Computed values

Ba2SrIn2As4 (C2/m, No. 12) by PET-OMat-S (machine-learned potential) → Hill shear modulus 15.91 GPa, Young's modulus (Voigt–Reuss–Hill average) 41.37 GPa, ν (Hill average) 0.300, vL (polycrystal) 3.247 km/s, transverse sound velocity vt of the polycrystalline aggregate 1.735 km/s, Debye temperature from elastic wave velocities 183.4 K